Simulation summary

PBEsol predicts that Y2Sc2AlN5 in Cm (-3.6% uniaxial strain along [100]) has a longest distance from Al to its first shell of neighbours of 2.330 Å and a mean transverse strain of 0.980 %.